| Formula | Symmetry | Case | Functional | Remark | Result |
|---|---|---|---|---|---|
| InGaZnO₄ | #10 | substitutional Sn on the In site, Ga and Zn ordered in rows, charge +1, on the In site with 6 O at 2.17 to 2.23 Å, atom: O with 1 Zn at 2.02 Å, 1 Sn at 2.08 Å and 2 In at 2.20 to 2.21 Å, 2.1 Å from the defect | HSE06 ΔSCF on r2SCAN geometries | such values missed their lab check | O 1s core-level shift relative to the same site in the perfect crystal 0.71 eV; O 1s BE shift referenced to the mean over O sites in the pristine host 0.47 eV |
| SiO2 on Si(001) under 1.5% biaxial tension | - | O atom (bonded to 2 Si at 1.63 Å with an angle of 151°; 6.0 Å from the defect's centre; 5.0 Å into the amorphous SiO2 from the interface) at interstitial H (charge +1; 4.7 Å into the amorphous SiO2 from the interface) in a stack | r2SCAN ΔSCF on HSE06 geometries | atoms' shifts narrowly missed their lab check; one small model of the interface | O 1s core-level shift with respect to the mean binding energy in the interior of a-SiO₂ without the defect 0.56 eV |